First-principles data

* ordered Hf₀.₅Ti₀.₅Ge₀.₅Si₁.₅ (C2), +1.2% isotropic strain within the (001) plane: DFT (PBE) longest Ge bond length in the first coordination shell 3.338 Å, strain component in the direction normal to (001) -0.403 %
* La₃Cr₅TiO₁₄ (P321): r2SCAN meta-GGA highest spin moment of any atom 2.850 Bohr magnetons